DFT results

hexagonal lanthanum platinum copper germanide La2PtCuGe2 in No. 187 by r²SCAN -> DOS at E_F with SOC 0.49 per eV per atom
MnPt7 in Fm-3m by r²SCAN -> DOS at E_F with SOC 1.06 per eV per atom, cohesive energy with SOC 5.17 eV atom⁻¹
orthorhombic CoPt14Zn intermetallic in No. 38 by r²SCAN -> DOS at E_F with SOC 1.21 per eV per atom, cohesive energy with SOC 4.97 eV atom⁻¹
orthorhombic Sc11Ir4Ga9 intermetallic in No. 65 by r²SCAN -> DOS at E_F with SOC 0.44 per eV per atom
AgCuGe2Te4 in Fmm2 by r2SCAN+rVV10 -> DOS at E_F with SOC 0.20 per eV per atom
MnPt6Cu in Fm-3m by r²SCAN -> DOS at E_F with SOC 0.85 per eV per atom, cohesive energy with SOC 5.04 eV atom⁻¹
cubic La6Pt13Al4 intermetallic in No. 229 by r²SCAN -> DOS at E_F with SOC 0.27 per eV per atom, cohesive energy with SOC 5.71 eV atom⁻¹
monoclinic FePt3Zn intermetallic in No. 15 by r²SCAN -> DOS at E_F with SOC 0.51 per eV per atom, cohesive energy with SOC 4.66 eV atom⁻¹
rhombohedral Ca4Pt2Cu intermetallic in No. 166 by r²SCAN -> DOS at E_F with SOC 0.43 per eV per atom, cohesive energy with SOC 3.83 eV atom⁻¹
CuAu6Sn in P4/mmm by r²SCAN -> DOS at E_F with SOC 0.36 per eV per atom
orthorhombic MgTa3Ru4 intermetallic in No. 47 by r²SCAN -> DOS at E_F with SOC 0.37 per eV per atom, cohesive energy with SOC 6.54 eV atom⁻¹
Cu6Au2Zn in C2/m by r²SCAN -> DOS at E_F with SOC 0.27 per eV per atom
orthorhombic Ni14PtZn intermetallic in No. 38 by r²SCAN -> DOS at E_F with SOC 1.08 per eV per atom, cohesive energy with SOC 4.43 eV atom⁻¹
tetragonal strontium nickel rhodium antimonide Sr2Ni3RhSb4 in No. 115 by r²SCAN -> DOS at E_F with SOC 0.63 per eV per atom
orthorhombic Sr3Pd2Au intermetallic in No. 65 by r²SCAN -> DOS at E_F with SOC 0.36 per eV per atom
Ca2Rh2Ga3Sn in Cm by r²SCAN -> DOS at E_F with SOC 0.46 per eV per atom